Calculated properties

r2SCAN+D4 gives BiIO in C2/m, no. 12 an enthalpy of formation of -0.97 eV per atom.
r2SCAN+D4 gives AgCuI₂ in F4̄3m, no. 216 an enthalpy of formation of -0.20 eV per atom.
DFT (PBE) predicts that AgAlLa in I4₁md, no. 109 has an enthalpy of formation of -0.34 eV per atom.
DFT (PBEsol) predicts that NaAcGeS4 in P21 has an enthalpy of formation of -1.25 eV per atom.
HSE06 hybrid DFT predicts that F₂H₁₂Mg₇ in P2/m, no. 10 has an enthalpy of formation of -0.71 eV per atom.
r2SCAN+rVV10 gives BaCINO in Pnma, no. 62 an enthalpy of formation of -1.56 eV per atom.
r2SCAN meta-GGA predicts that F₃SnTl in R3m, no. 160 has an enthalpy of formation of -2.18 eV per atom.
r2SCAN meta-GGA predicts that Ba₃Ge₃Ra₂ in Fmmm, no. 69 has an enthalpy of formation of -0.57 eV per atom.